Within a collision-limit estimate on ωB97M(2)//PBE0-D3(BJ), the gas-phase reaction AsFCl2 → AsCl2 + F (remark: not checked against measurements) is found to have a log₁₀ of the upper-bound high-pressure-limit rate coefficient in s⁻¹ at 200 °C of -31.7, a log₁₀ of the upper-bound high-pressure-limit rate coefficient in s⁻¹ at 300 °C of -23.2 and a log₁₀ of the upper-bound high-pressure-limit rate coefficient in s⁻¹ at 400 °C of -17.3.
Within HSE06 on r²SCAN+rVV10 geometries, an unsupported (001) nanosheet comprising 6 cationic layers of t-Hf0.5Zr0.5O2 (P42/nmc) (indexing cell 3.6 × 3.6 × 5.2 Å, alternate-plane Hf/Zr order, adsorbate per face: 1 O as peroxide per 26 Å²) (remark: not checked against measurements) is found to have a specific surface energy (mean of both faces, relative to the crystal and free O2 at 0 K) of 1.45 J/m^2, a total energy referenced to the bulk monoclinic (P21/c) crystal and isolated O2 molecules at T = 0 K of 510.2 meV per cation, a parent-crystal ΔE vs. bulk monoclinic (P21/c) of 124.3 meV per cation, a ΔE_rxn for bare film + O2 → surface peroxide, per O added (negative if exothermic) of 0.238 eV, a magnitude of the vacuum potential step across the slab of 0.00 eV and an ionization energy shift with respect to the bare film (referenced to the bulk band edge, average of both faces) of 0.01 eV.
Within r²SCAN+rVV10, Y-doped tetragonal (P42/nmc) ZrO2 with Y on 6.25% of cation sites and compensating vacancies on 1.56% of O sites (epitaxial constraint: polar phase (111), biaxial strain -3%, orientation of lowest energy for this phase, 1 SQS, Zr30Y2O63) (remark: not checked against measurements; the tetragonal cell is distorted, and is tetragonal only on average) is found to have a calculated energy gap (counting any defect levels) of 4.56 eV.
the gas-phase reaction Al(C2H5)2(MeCp) → Al(C2H5)(MeCp) + C2H5 was studied in ωB97M(2)//PBE0-D3(BJ) (remark: not checked against measurements), where its enthalpy of reaction at 298 K equals 304.2 kJ/mol.
Within RPBE//r²SCAN+rVV10, the ligand transfer F* + Si(CH3)3(NMe2) → NMe2* + SiF(CH3)3, which hands NMe2 to a top Zn atom (originally bonded to 4 F and 1 O) on fluorinated ZnO(10-10) in the wurtzite structure, 11.9×10¹⁴ F/cm² (1.34 nm² supercell) (remark: not checked against measurements; the surface is metastable, as it has a lower form) is found to have an adsorption energy of the unreacted molecule (negative = exothermic) of -0.43 eV, an overall reaction energy, separated reactants to separated products of -0.79 eV and an energy change of reaction at infinite separation of reactants and products, using the lowest-energy form of the surface found of -0.38 eV.
Within r²SCAN+rVV10, MoF6 adsorbed on O-precovered Ru(0001) (θ = 0.25 ML, hcp hollows, 2×2 structure) (surface cell area 1.01 nm²) (remark: not checked against measurements) is found to have a molecular ΔE_ads (negative for binding) of -1.28 eV.
A vacant As lattice site in zinc-blende aluminium arsenide (q = +1, n_def = 1 × 10²⁰ cm⁻³, no scattering by free carriers) was studied in r²SCAN + T-matrix and Boltzmann transport (remark: this method missed its lab check on dopants that give free carriers; the defect's scattering is probably a little low; a lower structure may have been missed; this charge state may not be the stable one; rough, as an atom is too loosely held to be harmonic), where its lattice thermal conductivity κL at 300 K for a boundary mean free path of 20 nm equals 6.28 W m⁻¹ K⁻¹, its lattice thermal conductivity κL at 300 K for a boundary mean free path of 100 nm equals 10.8 W m⁻¹ K⁻¹ and its lattice thermal conductivity κL at 300 K for a boundary mean free path of 1000 nm equals 14.7 W m⁻¹ K⁻¹.
adsorbed RuH2 + adsorbed H → adsorbed RuH + adsorbed H2 on Ru/Si-terminated CsCl-type RuSi(110) was studied in harmonic transition-state theory on r²SCAN+rVV10//rev-vdW-DF2 (remark: the same calculation in rev-vdW-DF2 missed its lab check on barriers; the path may rise further; only an estimate, as no saddle converged), where its log10 of the forward rate constant in s⁻¹ at 200 °C, per site at unit coverages equals 5.8, its log10 of the forward rate constant in s⁻¹ at 300 °C, per site at unit coverages equals 7.0, its log10 of the forward rate constant in s⁻¹ at 400 °C, per site at unit coverages equals 7.8 and its log10 kb (s⁻¹ per site, unit coverages) at 300 °C equals 11.7.
Within harmonic transition-state theory on rev-vdW-DF2, Ti(CH3)2Cl2* → Ti(CH3)Cl2* + CH3* on Al-terminated γ-TiAl(110) (remark: this method missed its lab check on barriers) is found to have a 200 °C forward rate constant, log10(k/s⁻¹) of 6.4, a 300 °C forward rate constant, log10(k/s⁻¹) of 7.7, a 400 °C forward rate constant, log10(k/s⁻¹) of 8.6 and a log10 kb (s⁻¹ per site, unit coverages) at 300 °C of 9.4.
Within r²SCAN, a zinc-on-gallium antisite defect neighboring a vacant oxygen site in InGaZnO4 (indium gallium zinc oxide) (space group P2/m, #10) (host with row-type Ga–Zn order, defect in charge state -1 on the O site (neighbors: 2 Ga at 1.88–2.15 Å, 2 Zn at 1.97 Å)) is found to have a q_Bader(O) averaged over 2 atoms 3.2 Å from the defect center of -1.30 e, a q_Bader(O) averaged over 4 atoms 3.3 Å from the defect center of -1.29 e, a q_Bader(Ga) averaged over 2 atoms 3.4 Å from the defect center of 1.91 e, a q_Bader(Zn) averaged over 2 atoms 3.5 Å from the defect center of 1.34 e, a q_Bader(O) averaged over 2 atoms 4.0 Å from the defect center of -1.31 e and a net atomic charge from Bader analysis for one O atom 4.1 Å from the center of the defect of -1.30 e.
the gas-phase reaction IrCp(C2H4)2 → Ir(C2H4)2 + Cp was studied in CCSD(T)//PBE0-D3(BJ) (remark: not checked against measurements), where its bond dissociation enthalpy at 298 K equals 371.5 kJ/mol.
Within RPBE-D3//r²SCAN+rVV10, AlMe2(OiPr) adsorbed on Si(100)-(2×1), with one F on each dimer atom (coverage 0.85 per nm², reacted: AlC5H13OF (with F from the surface, on Si)) (remark: not checked against measurements; counts from the monomer, though the vapour can be largely dimers; other products may be lower) is found to have an energy of reactive adsorption from the gas phase, negative for exothermic adsorption of -1.45 eV.
Within DD-RSH-CAM, substitutional arsenic on the sulfur site in hawleyite (cadmium(II) sulfide) (remark: this method missed its lab check) is found to have a (3+/+) CTL above the VBM of 0.77 eV, a (3+/+) CTL below the CBM of 1.91 eV, a (+/0) CTL above the VBM of 0.96 eV, a (+/0) CTL below the CBM of 1.72 eV, a (0/-) CTL above the VBM of 1.38 eV and a (0/-) CTL below the CBM of 1.30 eV. In experiments on CdS (P63mc), the defect level above the valence band is 750 meV (for As, acceptor).
A Ga atom (bonded to 4 O and 1 H; to 5 O without the defect; 1.86 Å from the defect) at interstitial H (charge -1; as H on metal; nearest metals Zn at 1.7 Å, Ga at 1.9 Å, Zn at 2.6 Å, Ga at 2.9 Å and In at 3.0 Å) in In-Ga-Zn oxide (amorphous, 1:2:1 metal atomic ratio) was studied in r²SCAN (remark: such values missed their lab check; a learned potential made the glass; usually not the lowest form at this charge; includes a lasting rearrangement of the glass), where its gallium-71 quadrupolar coupling C_Q equals 19.7 MHz and its quadrupole asymmetry parameter η equals 0.55.
CHCHCHCHC adsorbate on the aluminum-terminated (001) face of θ-CuAl2 was studied in rev-vdW-DF2, where its net Bader charge of the adsorbate equals -3.86 e, its ΔΦ_ads at an area of 1.46 nm² per adsorbate equals 0.05 eV and its highest-frequency harmonic mode of the adsorbate equals 3030 cm^-1.
Within RPBE ΔSCF on r²SCAN+rVV10 geometries, an O atom (bonded to C; one of 6 alike) of gaseous hexacarbonylmolybdenum (Mo(CO)6) (isolated gas-phase molecule) (remark: its lab check passed, but lacked some of these elements) is found to have an O 1s binding energy (referenced to the vacuum level, calibrated to one measured line) of 539.57 eV and an O 1s core-level shift with respect to O bound to 2 H atoms in gaseous H2O of -0.33 eV.